formula  symmetry  method  remark  result
orthorhombic Ba$_{3}$Sr$_{4}$O$_{7}$  Immm  HSE06  -  calculated direct gap E$_{g}$^dir 3.87 eV; calculated E$_{g}$^SOC 3.80 eV
orthorhombic Mg$_{3}$Hf$_{2}$Ni$_{2}$  Cmmm  r2SCAN  -  spectral width of the hyperbolic regime 0.00 eV; mean imaginary dielectric constant ε₂ due to interband transitions at wavelengths of 800 to 2500 nm 43
cubic In$_{3}$AlP$_{4}$  P$\bar{4}$3m  r2SCAN  -  K$_{0}$ 74 GPa
CsTi2(PO3F)2(PO4)F2  P2/c  r²SCAN+SOC  -  r2SCAN band gap with spin-orbit coupling 3.36 eV
tetragonal Mg$_{5}$Zn$_{2}$In  I4/mcm  r2SCAN  -  spectral width of the hyperbolic regime 0.00 eV; mean imaginary dielectric constant ε₂ due to interband transitions at wavelengths of 800 to 2500 nm 77
Cs2K2HgAs2  R-3m  r²SCAN+SOC  -  spin splitting of the valence band 0.00 meV; valence-band spin-splitting coefficient α 0.00 eV Å; conduction-electron spin splitting 0.00 meV; CB spin-splitting coefficient α 0.00 eV Å
tetragonal YAg$_{5}$Cl$_{8}$  I$\bar{4}$  HSE06  -  calculated E$_{gap}$ 3.31 eV
Ba4UN4  C2/m  r²SCAN+rVV10  -  total spin mag. moment incl. SO coupling 0.29 μB per formula unit
orthorhombic Mg$_{2}$ScO$_{2}$(BO$_{3}$)  Pbam  r²SCAN shifted to the HSE06 gap  -  a-axis refractive index at 589 nm 1.78; refractive index for 589 nm light polarised parallel to the b-axis 1.74; refractive index for 589 nm light polarised parallel to the c-axis 1.79
monoclinic Na$_{3}$Cr$_{2}$ZrTe$_{6}$  C2/m  r²SCAN+rVV10  -  electronic density of states N(E$_{F}$) with SO coupling 0.45 per eV per atom
orthorhombic In$_{5}$Ga  Cmmm  r2SCAN  elastically unstable  density ρ 7.12 g/cm3
orthorhombic Ce$_{2}$AcUS$_{8}$  Pmmm  r2SCAN  -  electron band mass 14.00 mₑ
orthorhombic Ca$_{2}$Mg$_{5}$Pt$_{3}$  Cmc2$_{1}$  r2SCAN  -  Ca 3d projected DOS at the Fermi level (states/eV per Ca atom) 0.43; Pt 5d projected DOS at the Fermi level (states/eV per Pt atom) 0.14
orthorhombic LiCdNbO$_{4}$  Cmcm  r2SCAN  -  electron mass parallel to the c-axis 0.47 mₑ; electron effective mass along b 0.87 mₑ; electron effective mass along a 1.4 mₑ
C8H16CuN8Ni  P-1  r²SCAN+rVV10  -  ⟨V$_{Bader}$⟩(Cu) 9.9 Å3; ⟨V$_{Bader}$⟩(Ni) 12.7 Å3; ⟨V$_{Bader}$⟩(C) 9.4 Å3; ⟨V$_{Bader}$⟩(N) 16.7 Å3; ⟨V$_{Bader}$⟩(H) 5.0 Å3
ScTiRh6  P4/mmm  r2SCAN  -  reflectance dip wavelength 440 nm; reflectivity at the dip 56 %